First-principles data

K₂SnMg₂Te₄ (potassium tin magnesium telluride) in No. 12 by HSE06 => theoretical bandgap energy 1.56 eV
Sr₄Br₃Cl₅ in No. 6 by PBEsol => bulk modulus K 21 GPa